* bilayer with TeO2 on top of MoSeS: HSE06 with r2SCAN's spin-orbit shift computed lower sheet's gap 1.94 eV, computed upper sheet's gap 3.67 eV
* In(101)/BaO-terminated BaZrO3(001) stack: r2SCAN+rVV10 (remark: this method failed a lab check: a work of adhesion's change between two substrates) work of separation 0.680 J/m², work of adhesion (at most twice the metal's surface energy) 0.677 J/m², contact angle 71.9 degrees
* P21/m In6S7(001) on Pnma InSbS3(001): r2SCAN+rVV10 with HSE06 band edges valence offset (film less substrate) 1.77 eV, conduction offset (film less substrate) 0.324 eV
* Pt3Al (Pm-3m): DFT (r2SCAN) bulk modulus 248 GPa
* bilayer of NaNbCl6: r2SCAN+rVV10 work of separation 0.227 J/m², shear stiffness 15.2 GPa/nm, gap between the layers' outermost nuclei 0.113 Å
* hexagonal CdS(10-10)/rosiaite-type PbSb2O6(10-11): r2SCAN+rVV10 work of separation 0.607 J/m², shortest distance across 2.19 Å, interface dipole 0.112 eV
* P-3m1 SiTe2(0001) on F-43m AlAs(110): r2SCAN+rVV10 shortest distance across 2.61 Å, interface dipole 0.186 eV
* Be3Ir–Al2O3 interface: DFT (r2SCAN) (remark: a learned potential made the glass) work function of the parted electrode 3.96 eV, unrelaxed work of separation 3.16 J/m²
* Pd2Ge/Si(111): DFT (r2SCAN) interface energy -0.190 J/m²
* SnSe(010) [Cmcm]/tetragonal Ba2CaWO6(110): r2SCAN+rVV10 work of separation 0.902 J/m², shortest distance across 2.17 Å, interface dipole 2.15 eV
* tetragonal PbClF(001)/monoclinic Al2O3(100) interface: r2SCAN+rVV10 with HSE06 band edges valence offset (film less substrate) -0.562 eV, conduction offset (film less substrate) -2.91 eV
* cubic Xe(110)/cubic GaSb(110): r2SCAN+rVV10 work of separation 0.191 J/m², shortest distance across 3.73 Å, interface dipole -0.368 eV